## PrSi in #62
r²SCAN results
nearest-neighbour spacing d(Si–Si): 2.51 angstrom
distance between the nearest praseodymium and silicon atoms: 3.11 angstrom

## AgCu₃Ta₄O₁₂ in #204
r²SCAN results
distance between the nearest tantalum and oxygen atoms: 2.00 angstrom
distance between the nearest copper and oxygen atoms: 2.10 angstrom
distance between the nearest silver and oxygen atoms: 2.71 angstrom